DFT results

We ran rev-vdW-DF2 on the reaction AlH2(N(CH3)2)* → AlH(N(CH3)2)* + H* on Al/Ir-terminated IrAl(110) (remark: this method missed its lab check; a bond is so stretched that an adsorbate may be little more than its pieces) and found that its activation energy (E_a) relative to the adsorbed reactant state is 0.13 eV. When the decomposition AlH₂F* → AlHF* + H* over Al-terminated γ-TiAl(110) is calculated with r2SCAN+rVV10//rev-vdW-DF2 (remark: the same calculation in rev-vdW-DF2 missed its lab check; a bond is so stretched that an adsorbate may be little more than its pieces; the slab's lower magnetic state isn't used), the activation energy (E_a) relative to the adsorbed reactant state is 0.16 eV. We ran rev-vdW-DF2 on the reaction SiF3I* → SiF2I* + F* on Si-terminated tetragonal MoSi2(112) (remark: this method missed its lab check; only an estimate, as no saddle converged) and found that its activation energy (E_a) relative to the adsorbed reactant state is 0.71 eV and its E_TS relative to the gas-phase reactant is 0.33 eV. When the reaction CCN* → CN* + C* on Al/Co-terminated CoAl(110) is calculated with optB88-vdW//rev-vdW-DF2 (remark: the same calculation in rev-vdW-DF2 missed its lab check), the activation energy (E_a) relative to the adsorbed reactant state is 1.19 eV. When the reaction Rh(acac)(CO)2* → Rh(CH3C(O)CHC(CH2)O)(CO)2* + H* on Rh(111) precovered with 10.2 Si per nm² (1.57 nm² cell, acac: acetylacetonate) is calculated with rev-vdW-DF2 (remark: this method missed its lab check on clean surfaces' barriers), the activation energy (E_a) relative to the adsorbed reactant state is 1.05 eV and the E_TS relative to the gas-phase reactant is -1.94 eV. When the surface reaction HCO_ads → CH_ads + O_ads on single-crystal Ru(0001) is calculated with r2SCAN+rVV10//rev-vdW-DF2 (remark: the same calculation in rev-vdW-DF2 missed its lab check), the activation energy (E_a) relative to the adsorbed reactant state is 0.89 eV. We ran rev-vdW-DF2 on the reaction W(CH3C(CH2)(CH3)N)* → W* + CH3C(CH2)(CH3)N* on W(110) (remark: this method missed its lab check; the saddle is mainly another motion than the bond's breaking) and found that its activation energy (E_a) relative to the adsorbed reactant state is 0.15 eV. We ran optB88-vdW//rev-vdW-DF2 on BH* → B* + H* on Ir(211) (remark: the same calculation in rev-vdW-DF2 missed its lab check; the saddle is mainly another motion than the bond's breaking) and found that its activation energy (E_a) relative to the adsorbed reactant state is 0.28 eV. When the elementary step SiH₃I* → SiH₂I* + H* at the Co/Si-terminated (100) surface of CoSi is calculated with optB88-vdW//rev-vdW-DF2 (remark: the same calculation in rev-vdW-DF2 missed its lab check; it probably has a faster way to split), the activation energy (E_a) relative to the adsorbed reactant state is 0.33 eV and the E_TS relative to the gas-phase reactant is -1.63 eV. When the reaction CCCC* → CCC* + C* on Al-terminated RuAl(100) is calculated with RPBE//rev-vdW-DF2, the activation energy (E_a) relative to the adsorbed reactant state is 2.01 eV. When the reaction Ta(NH)F* → TaF* + NH* on N-terminated ε-TaN(10-11) is calculated with optB88-vdW//rev-vdW-DF2 (remark: the same calculation in rev-vdW-DF2 missed its lab check; the saddle has no imaginary mode on a rigid slab), the activation energy (E_a) relative to the adsorbed reactant state is 0.73 eV. We ran r2SCAN+rVV10//rev-vdW-DF2 on the IrSi(011) surface reaction cyclo[CH₂CH₂CH₂CH₂CH]* → cyclo[CH₂CH₂CH₂CHCH]* + H* (silicon termination, unit cell with b < a < c) (remark: the same calculation in rev-vdW-DF2 missed its lab check) and found that its activation energy (E_a) relative to the adsorbed reactant state is 1.01 eV. When CH₃CH* dissociation into CH₂CH* + H* on ScSi(010) (Sc/Si termination, c < a < b setting) is calculated with rev-vdW-DF2 (remark: this method missed its lab check), the activation energy (E_a) relative to the adsorbed reactant state is 0.48 eV. When the surface reaction CHCO_ads → CHC_ads + O_ads on single-crystal Co(0001) is calculated with RPBE//rev-vdW-DF2, the activation energy (E_a) relative to the adsorbed reactant state is 1.63 eV. We ran RPBE//rev-vdW-DF2 on the dissociation of adsorbed SiH₃N(CH₃)₂ into adsorbed N(CH₃)₂ and SiH₃ on the Si-terminated Mo₃Si(110) surface (remark: the barrier may be too low, as DFT didn't follow the whole path) and found that its activation energy (E_a) relative to the adsorbed reactant state is 1.60 eV and its E_TS relative to the gas-phase reactant is 0.49 eV. We ran rev-vdW-DF2 on the reaction SiHI* → SiH* + I* on Cu(111) (remark: this method missed its lab check) and found that its activation energy (E_a) relative to the adsorbed reactant state is 0.06 eV.